Computed values

Q: What does r2SCAN+rVV10 with HSE06 band edges give for MgCd2Se2S in Cmc21?
A: The p-type pinning energy E_pin(p) − E_VBM is 0.03 eV and the n-type doping limit below the CBM is -0.55 eV.

Q: What does r2SCAN meta-GGA give for the (10-1) face of Ca2MgSi2O7 in P21/c (terminated by half a plane of O over Ca, half a plane of O and Mg, from the bulk band edges)?
A: The E_vac − E_CBM is 0.37 eV.

Q: What does HSE06 hybrid DFT give for the (001) face of α-Zr2O(PO4)2 (terminated by ZrO3 over OP, from the bulk band edges)?
A: The E_vac − E_VBM is 7.50 eV.

Q: What does r2SCAN with HSE06 band edges give for the Ti_{Al} defect in zinc-blende AlP in F-43m?
A: The charge-state transition level (+1/0) referenced to the VBM is 1.34 eV, the charge-state transition level (+1/0) under the CBM is 0.95 eV, the charge-state transition level (0/-1) referenced to the VBM is 2.21 eV and the charge-state transition level (0/-1) under the CBM is 0.08 eV.

Task: estimate the r2SCAN with HSE06 band edges result for Li vacancy in Li4InAsO6 in C2 (site 2a at 0 0.29 0) (remark: further charges may be stable).
Answer: zero-phonon energy for electron capture at a centre of charge 0 3.58 eV, relaxation energy for electron capture in charge state 0 1.52 eV, mean phonon energy ħω for electron capture at q = 0 64 meV, lower-bound Huang-Rhys factor for capture of an electron by the defect with charge 0 23.6, classical barrier for nonradiative electron capture in the 0 charge state 0.70 eV and emission peak energy for radiative electron capture in charge state 0 2.06 eV

Q: What does r2SCAN meta-GGA give for the (101) face of K3Zn2F7 in I4/mmm (terminated by half a plane of F over ZnF, F and K, from the bulk band edges)?
A: The E_vac − E_VBM is 6.59 eV.

Q: What does r2SCAN with HSE06 band edges give for the N_{O} defect in alpha-Ga4GeO8 (atomic position 4i: 0.11, 0, 0.7)?
A: The ZPL for capture of a valence-band hole (initial charge state -1) is 2.69 eV, the Franck–Condon relaxation energy on hole trapping by the -1 charge state is 1.01 eV, the mean energy of the phonons coupled to hole capture by a centre of charge -1 is 58 meV, the S (Huang–Rhys, lower bound) for h⁺ capture at q = -1 is 17.3, the classical barrier height Eb for nonradiative h⁺ capture at q = -1 is 0.71 eV and the luminescence peak if a centre of charge -1 captures a hole radiatively is 1.69 eV.

Q: What does r2SCAN meta-GGA give for the (001) surface of UCoAs2 in P4/nmm (ending in 2 As over U)?
A: The electron work function is 5.26 eV.